First-principles data

rhombohedral Ba2Hf7O16 (#148); r2SCAN; shear modulus: 90 GPa; Young's modulus: 235 GPa
Zn2TeSe (I-42d); HSE06+D3; theoretical band gap: 2.37 eV [measured: ZnSe0.5Te0.5 (alloy, F-43m): band gap = 2.3 eV]
tetragonal NaCuIn2Te4 (#121); r2SCAN; theoretical least direct gap: 0.37 eV
rhombohedral ZnGa4P4S (#160), temperature: 300; r2SCAN+rVV10; lattice thermal conductivity along c at 300 K by the Boltzmann equation in r2SCAN: 34.27 W/(m K)
monoclinic Ba3Nb5O14N (#7), gap: own, wavelength: 589, thickness: 500; r2SCAN with independent particles and r2SCANh's gap, at 589 nm; refractive index at 589 nm, if that lies below the direct gap: 2.33; birefringence at 589 nm, if that lies below the direct gap: 0.082
triclinic YPSe4 (#2); r2SCAN+rVV10; energy of formation: -0.99 eV per atom
Cs5Ta2Nb3O10F10 (Cm); r2SCAN; bulk modulus: 49 GPa
cubic Hf6TaN8 (#225); r2SCAN; logarithmic mean energy of the phonons that couple in r2SCAN: 21.6 meV; London penetration depth without defects in r2SCAN: 51 nm; coherence length without defects in r2SCAN: 46 nm; spread of the superconducting gap over the Fermi surface in r2SCAN: 27 %; product of λ and the phonons' mean square energy in r2SCAN: 1201 meV²
orthorhombic Nb2VO4 (#58), (210) surface; r2SCAN+U (remark: may be polar); surface energy: 1.98 J/m²
PdBe2 (Fd-3m); LDA; bulk modulus: 188 GPa
rhombohedral La2GaAlO6 (#148), (02-21) surface; r2SCAN; surface energy: 1.49 J/m²
trigonal SnCl2 (#164); r2SCAN+rVV10; density: 3.55 g/cm³; cohesive energy: 3.15 eV/atom [measured: SnCl2 (Pnma): cohesive energy = 870.6 kJ/mol (standard enthalpy of atomisation at 298 K); SnCl2 (phase not stated): density = 3.95 g/cm³ (orthorhombic)]
trigonal Ba3Ti3O6(BO3)2 (#157); r2SCAN; bulk modulus: 120 GPa
rhombohedral ZrSnTe3 (#148); strained cells' levels (r2SCAN, without spin-orbit coupling); holes' deformation potential: 2.2 eV
Pd2AgZn (P4/mmm), (110) surface; r2SCAN; surface energy: 1.35 J/m²
AcCu2Al3 (P6/mmm); r2SCAN; phonon-limited resistivity at 300 K along the best direction in r2SCAN: 14.25 μΩ cm; ratio of the highest to the lowest resistivity by direction in r2SCAN: 1.04; phonon-limited resistivity at 77 K by Ziman's formula in r2SCAN: 2.30 μΩ cm; rise of the phonon-limited resistivity with temperature at 300 K in r2SCAN: 0.369 % per K; Drude lifetime of the electrons at 300 K: 14.8 fs; plasma energy in r2SCAN: 4.75 eV
orthorhombic Cr2AlB2 (#65); PBEsol; bulk modulus: 243 GPa
orthorhombic BiCoNbO5 (#55); r2SCAN+U; theoretical band gap: 2.46 eV
Ga2Ge2TeSe (R3m); r2SCAN+D4; energy of formation: -0.35 eV per atom
orthorhombic ZrTa2C2 (#71); r2SCAN; theoretical band gap: 0.00 eV
trigonal Sc2Zr6TiC9 (#162), spin-orbit: if heavy; r2SCAN; resistivity at 300 K of a square wire 8 nm wide in r2SCAN, with any correction for spin-orbit coupling: 31.0 μΩ cm
rhombohedral Cs3Rb5(SH)4I4 (#160); r2SCAN+rVV10; density: 3.35 g/cm³; energy above competing phases: 28 meV/atom; cohesive energy: 2.94 eV/atom
Ca4CrV3O12 (I41/a); r2SCAN+U; density: 3.71 g/cm³; energy above competing phases: 0 meV/atom; states at Fermi level: 0.27 per eV per atom
cubic Sc2ReRu (#225); r2SCAN; density: 9.38 g/cm³; energy above competing phases: 387 meV/atom; cohesive energy: 5.58 eV/atom; states at Fermi level: 1.14 per eV per atom